Calculated properties

compound	symmetry	functional	result
AgHg2O5N	Pnma	r²SCAN+rVV10	zz component of the N electric-field-gradient tensor in its principal axis system -0.74 ×10²¹ V/m²; N-site field-gradient asymmetry parameter 0.29; N NQCC (absolute value) 0.366 MHz; highest pure quadrupole resonance frequency of nitrogen 0.301 MHz
Al2IrNb	P4/mmm	r²SCAN	zz component of the Ir electric-field-gradient tensor in its principal axis system 10.3 ×10²¹ V/m²; Ir-site field-gradient asymmetry parameter 0.00
CuPtMg2	Pmmm	r²SCAN	zz component of the Pt electric-field-gradient tensor in its principal axis system -12.0 ×10²¹ V/m²; Pt-site field-gradient asymmetry parameter 0.63
AuPd2Y5	I4/mcm	r²SCAN	zz component of the Au electric-field-gradient tensor in its principal axis system 5.43 ×10²¹ V/m²; Au-site field-gradient asymmetry parameter 0.00
Cu2PtSc5	I4/mcm	r²SCAN	zz component of the Pt electric-field-gradient tensor in its principal axis system -3.08 ×10²¹ V/m²; Pt-site field-gradient asymmetry parameter 0.00
Zn6Au3La2	P-62m	r²SCAN	zz component of the Au electric-field-gradient tensor in its principal axis system 29.3 ×10²¹ V/m²; Au-site field-gradient asymmetry parameter 0.11
Y11Mg9Pt4	Cmmm	r²SCAN	zz component of the Pt electric-field-gradient tensor in its principal axis system 28.2 ×10²¹ V/m²; Pt-site field-gradient asymmetry parameter 0.42
Al4AuPd3Sr2	P-4m2	r²SCAN	zz component of the Au electric-field-gradient tensor in its principal axis system 17.3 ×10²¹ V/m²; Au-site field-gradient asymmetry parameter 0.00
Ag2Ca8Si	Cm	r²SCAN	zz component of the Ag electric-field-gradient tensor in its principal axis system -7.14 ×10²¹ V/m²; Ag-site field-gradient asymmetry parameter 0.99; zz component of the Si electric-field-gradient tensor in its principal axis system 1.54 ×10²¹ V/m²; Si-site field-gradient asymmetry parameter 0.03
Hg2AgLiBr6	R-3	r²SCAN+rVV10	zz component of the Ag electric-field-gradient tensor in its principal axis system 0.00 ×10²¹ V/m²; zz component of the Hg electric-field-gradient tensor in its principal axis system 49.7 ×10²¹ V/m²; Hg-site field-gradient asymmetry parameter 0.00; Hg NQCC (absolute value) 465 MHz; highest pure quadrupole resonance frequency of mercury 232 MHz
CuIrRhHf	Pmmm	r²SCAN	zz component of the Hf electric-field-gradient tensor in its principal axis system 6.92 ×10²¹ V/m²; Hf NQCC (absolute value) 564 MHz; highest pure quadrupole resonance frequency of hafnium 115 MHz
Tc2HgLaO8	P-3m1	r²SCAN+rVV10	zz component of the Hg electric-field-gradient tensor in its principal axis system 1.95 ×10²¹ V/m²; Hg-site field-gradient asymmetry parameter 0.00
In2AuLa2	C2/m	r²SCAN	zz component of the Au electric-field-gradient tensor in its principal axis system 17.2 ×10²¹ V/m²; Au-site field-gradient asymmetry parameter 0.23; Au NQCC (absolute value) 227 MHz; highest pure quadrupole resonance frequency of gold 115 MHz
MgPd3Au3	P63/m	r²SCAN	zz component of the Au electric-field-gradient tensor in its principal axis system 7.23 ×10²¹ V/m²; Au-site field-gradient asymmetry parameter 0.01; Au NQCC (absolute value) 95.6 MHz; highest pure quadrupole resonance frequency of gold 47.8 MHz
SnPt2La2	P4/mbm	r²SCAN	zz component of the Pt electric-field-gradient tensor in its principal axis system 33.7 ×10²¹ V/m²; Pt-site field-gradient asymmetry parameter 0.25
SnAu6Ba2Si	R-3m	r²SCAN	zz component of the Au electric-field-gradient tensor in its principal axis system -18.3 ×10²¹ V/m²; Au-site field-gradient asymmetry parameter 0.03